With HSE06, we obtain for the Au_i defect in diamond cubic Si (remark: a lower state may be missing; this method missed its lab check) a highest stable charge of 1 e and a lowest stable charge of 0.00 e. With r2SCAN, we obtain for Ni interstitial migration in cubic diamond (C) (path: the lowest for long-range travel, charge 0) (remark: this method missed its lab check) a lowest principal value of the saddle's elastic dipole less the ground state's orientation average (positive if it expands the crystal) of -19.8 eV, a middle principal value of the saddle's elastic dipole less the ground state's orientation average (positive if it expands the crystal) of -7.9 eV and a highest principal value of the saddle's elastic dipole less the ground state's orientation average (positive if it expands the crystal) of 14.7 eV. With PBE0-D3(BJ)//ωB97X-D3(BJ), we obtain for the gas-phase electron-impact dissociative ionization GaH2F + e⁻ → H⁺ + GaHF + 2e⁻ (remark: not checked against measurements) a thermochemical threshold energy at 0 K of 16.82 eV. Calculations on gaseous Cu(NEtMe) (name: (ethylmethylamido)copper) with PBE0-D3(BJ)//ωB97X-D3(BJ) (remark: not checked against measurements) yield a vertical ionization energy of 6.81 eV, an adiabatic ionization energy of 6.55 eV, a vertical electron affinity of 0.77 eV, an adiabatic electron affinity of 0.86 eV and an anion vertical detachment energy of 0.96 eV. Calculations on the gas-phase reaction TeH(OMe) → TeH2 + HCHO with PBE0-D3(BJ) (remark: not checked against measurements) yield a reaction enthalpy at 298 K of 30.3 kJ/mol and a reaction entropy at 298 K and 1 bar of 137 J/(mol K). Calculations on HfO2:Mg (Pca2₁, 3.12% cation-site substitution, 1.56% of O sites vacant for charge balance) (film orientation (001), biaxial strain 0%, one Hf31MgO63 SQS, switching path: uniform, polar ↔ spacer layer swap) with PBEsol (remark: the same calculation in r2SCAN+rVV10 missed its lab check; real films switch at far lower fields) yield an intrinsic coercive field from the path's steepest slope (forward) of 25.3 MV/cm and an intrinsic coercive field from the path's steepest slope (backward) of 27.7 MV/cm. With ωB97M-V//ωB97X-D3(BJ), we obtain for gaseous MoHCl2 (name: dichlorohydridomolybdenum) a change in the cation's energy on relaxing from the neutral's geometry of -0.25 eV and a change in the anion's energy on relaxing from the neutral's geometry of -0.64 eV. With ωB97X-D3(BJ), we obtain for the gas-phase insertion Si(CH3)3(N(CH3)2) + SiF2 → CH3N(CH3)Si(CH3)2SiF2CH3 an activation entropy at 298 K and 1 bar (from separated reactants, singlet path) of -203.8 J/(mol K) and a zero-point contribution to the activation enthalpy (from separated reactants, singlet path) of 8.2 kJ/mol. Calculations on a C atom (in C4H10NSi; bonded to 3 H and C) of reacted SiH3(NEt2) (split into C4H10NSi (on Ru) and 3 × H (on Ru)) on bare Ru(0001) (coverage 0.99 per nm²) with RPBE ΔSCF on r²SCAN+rVV10 geometries (remark: not checked against measurements; other products may be lower; the hole is probably overscreened in this small cell; a charge-transfer final state, so the main line may lie higher) yield a core-level C 1s binding-energy shift (relative to C bonded to 3 H and C in gaseous SiH3(NEt2), after adding the adsorbate-free surface's work function) of -0.45 eV. With r²SCAN + Boltzmann transport with a constant mean free path, we obtain for Pd3TlH (space group Pm-3m) (r2SCAN lattice parameters and atomic positions) (remark: this method missed its lab check; the mean Hall coefficient's sign depends on the scattering that is assumed; the bands' parts of the mean Hall coefficient nearly cancel, so unequal scattering could change even its sign) an ordinary weak-field Hall coefficient at 295 K (negative if electron-like) of 0.740 ×10⁻¹⁰ m³/C. With RPBE + a Boltzmann size-effect model, we obtain for ZrNi2Si2 (space group I4/mmm) (orientation-averaged, single crystal, diffuse surface scattering (p = 0)) (remark: not checked against measurements; its bulk resistivity comes from a calculation that missed its lab check) a square-wire resistivity at 295 K (5 nm wide) of 35.4 μΩ cm, a square-wire resistivity at 295 K (10 nm wide) of 24.8 μΩ cm, a square-wire resistivity at 295 K (20 nm wide) of 19.4 μΩ cm and a square-wire resistivity at 295 K (50 nm wide) of 16.3 μΩ cm. With PBEsol ΔSCF on r²SCAN+rVV10 geometries, we obtain for a surface Si atom (bonded to F and 3 O, and to N of the adsorbate; 1.2 Å below the adsorbate-free surface's top heavy atom) beside intact adsorbed SiMe3(NMe2) on α-cristobalite SiO2(101) with 4.9 F per nm² (coverage 0.61 per nm²) (remark: its lab check passed, but had no case like this) a core-level Si 2p3/2 binding energy (from the vacuum level of the adsorbate-free surface, calibrated to one measured line) of 109.20 eV and a core-level Si 2p3/2 binding-energy shift (relative to the substrate's own line) of -0.31 eV. Calculations on the loss of NH2 from TaO(NH2)3 to give TaO(NH2)2 in the gas phase with ωB97M-V//ωB97X-D3(BJ) (remark: not checked against measurements) yield a bond dissociation energy at 0 K of 4.46 eV. Calculations on the asymmetric 46.8° grain boundary (1 -12 8)/(14 -3 2) (Σ19) in CsCl-type NiAl with r2SCAN yield a radius of the largest interstitial hole, to the nearest nucleus of 2.04 Å. With rev-vdW-DF2, we obtain for the band of the Hf-Cl stretch of Cl bonded to Hf (the higher in wavenumber of 2 such; one mode per cell) at the reacting site after the step HfCl4 → HfCl3* + Cl* on bare GaAs(110) (A_cell = 1.4 nm²) (remark: the product may have lower forms) a harmonic wavenumber of 397 cm-1. Calculations on gaseous Mo(MeCp)2⁻ (doublet, anion of: bis(methylcyclopentadienyl)molybdenum) with ωB97X-D3(BJ) yield a shortest Mo-C distance (center to ligand) of 2.242 Å, a longest Mo-C distance (center to ligand) of 2.252 Å and a MeCp-Mo-MeCp angle of 179 degrees. Calculations on the reaction CuCl(PMe3)* → CuCl(PMe3)(g) at the added Cu atom (originally bonded to 3 Cu) on adatom on Cu(111) (A = 1.37 nm² per surface cell) with RPBE//r²SCAN+rVV10 (remark: not checked against measurements) yield a desorption energy of the etch product of 0.38 eV. Calculations on the gas-phase dissociative ionization e⁻ + YCl3(CO) → YCl2(CO) + Cl⁺ + 2 e⁻ with CCSD(T)//ωB97X-D3(BJ) (remark: not checked against measurements) yield a thermochemical threshold energy at 0 K of 18.14 eV. Calculations on the gas-phase ion-pair formation e⁻ + InMe2(NH2) → InMe2⁺ + NH2⁻ + e⁻ with PBE0-D3(BJ)//ωB97X-D3(BJ) (remark: not checked against measurements) yield a thermochemical threshold energy at 0 K of 8.41 eV. With HSE06, we obtain for an O vacancy near the interface of monoclinic HfO2(001) on amorphous SiO2 (3.4 Å into the amorphous SiO2 from interface 1, at a site bonded to 2 Si) (remark: one site in one model; this method missed its lab check) an effective correlation energy U (charge +1) of -0.66 eV, an effective correlation energy U (charge 0) of 3.96 eV and an effective correlation energy U (charge -1) of -0.17 eV. Calculations on the gas-phase dissociative ionization e⁻ + HfCpMe → HfCp⁺ + CH3 + 2 e⁻ with ωB97M-V//ωB97X-D3(BJ) (remark: not checked against measurements; spin-contaminated; a ground state's spin is unsure) yield a thermochemical threshold energy at 0 K of 9.11 eV. With HSE06, we obtain for P_Si-C_i in 4H-SiC (4H, charge state 0, S = 1/2, hexagonal Si site, approximately Cs symmetry) a net spin on all the C atoms of 0.81 electrons, a net spin on all the P atoms of 0.04 electrons and a net spin on all the Si atoms of 0.16 electrons. With PBEsol on r²SCAN geometries, we obtain for vacancy-mediated migration of Co in TaC (space group Fm-3m) (Ta-site substitutional–vacancy pair, vacancy also on the Ta site) (remark: not checked against measurements; activation energies built on it missed their lab check) a migration barrier (in all three dimensions) of 4.17 eV and a top of the highest hop in which the guest moves (above the lowest guest-vacancy pair) of 1.18 eV. Calculations on an In atom (bonded to 6 O; 3.52 Å from the defect) at an O vacancy holding two H (charge +2; as one H on metal and a hydroxyl; the missing O was bonded to 1 In and 2 Ga; nearest metals Ga at 1.6 Å, In at 2.1 Å, Ga at 2.7 Å, Ga at 3.0 Å and In at 3.2 Å) in amorphous In-Ga-O with In:Ga = 1:1 with r2SCAN (remark: such values missed their lab check, which had only other elements; a learned potential made the glass) yield a quadrupole coupling C_Q of ¹¹⁵In of -256 MHz and a field-gradient asymmetry η of 0.24. With ωB97M-V//PBE0-D3(BJ), we obtain for the gas-phase reaction PdCp(allyl) + H2 → Pd(allyl)H + CpH (remark: not checked against measurements) a reaction enthalpy at 298 K of 127.3 kJ/mol, a Gibbs energy of reaction at 298 K and 1 bar of 108 kJ/mol, a Gibbs energy of reaction at 500 K and 1 bar of 95 kJ/mol and a Gibbs energy of reaction at 700 K and 1 bar of 83 kJ/mol. Calculations on LaAuSn (space group P6_3mc) (r2SCAN lattice parameters and atomic positions) with LAK (remark: its Fermi surface is small, so slight doping could change this greatly) yield a mean Fermi velocity of 4.66 ×10⁵ m/s. Calculations on gaseous PMe2(NEt2) (name: (diethylamino)dimethylphosphine) with binary-encounter-Bethe (BEB) theory on Hartree-Fock orbitals with an ωB97M-V threshold (remark: not checked against measurements) yield a total electron-impact ionization cross section at 8 eV of 0.00890 Å², a total electron-impact ionization cross section at 10 eV of 0.665 Å², a total electron-impact ionization cross section at 12 eV of 1.45 Å², a total electron-impact ionization cross section at 15 eV of 3.14 Å², a total electron-impact ionization cross section at 20 eV of 7.95 Å² and a total electron-impact ionization cross section at 30 eV of 15.1 Å². With RPBE//rev-vdW-DF2, we obtain for Ti(HI)NI3* dissociation into TiNI3* and HI* on the N/Ti-terminated TiN(100) surface (remark: this method puts whole depositions too far uphill) a reaction energy (each species adsorbed separately) of -0.03 eV. With HSE06 on r²SCAN geometries, we obtain for the monoclinic β polymorph of Ga2O3 (C2/m) with Ga-site Si doping (site fraction 4.17%, dopant density 1.6×10²¹/cm³) (neutral dopant in a periodic supercell, site coordinated by 4 O, undoped r2SCAN lattice parameters, Cs site symmetry, without SOC) (remark: not checked against measurements) a number of free electrons per dopant of 1 and a calculated band gap of the undoped host of 4.149 eV. With transition-state theory on optB88-vdW//r²SCAN+rVV10, we obtain for H2 adsorbed on O-Ru(EtCp)* on amorphous HfO2 (6.7 OH nm⁻²) formed from Ru(EtCp)2 and O-H* by EtCpH elimination (at a gas pressure of 10 Pa, in a 1.19 nm² simulation cell) (remark: not checked against measurements; one patch of a glass that a learned potential made; the adsorbed molecule has a nearly broken bond; the reference surface relaxed to a lower form) a log10 of the equilibrium fractional coverage by the intact molecule, ignoring reactions (250 °C) of -9.7. Calculations on the reaction Mo(N(CH3)2)4* → Mo(N(CH3)2)3* + N(CH3)2* on Mo(110) precovered with 3.4 N(CH3)2 per nm² (lateral cell area: 1.75 nm²) with rev-vdW-DF2 (remark: this method missed its lab check on clean surfaces' barriers) yield an activation barrier from the adsorbed reactant of 0.38 eV, an energy of the transition state relative to the gas-phase reactant of -0.48 eV and an energy of the transition state less that on the clean surface, both relative to the gas of 3.48 eV. Calculations on the band of the Si-Ge stretch of GeH3 bonded to Si (mixed with the motion of the slab's own bonds; 2 modes per cell) at the reacting site after the step Ge2H6(g) → GeH3* + GeH3* (at the two atoms of one dimer (bare Si and bare Si)) on 2×1-reconstructed (001) face of Si0.25Ge0.75 otherwise covered with hydrogen (A_cell = 2.5 nm²) with r²SCAN+rVV10 (remark: the product may have lower forms) yield a harmonic wavenumber (intensity-weighted mean) of 414 cm-1.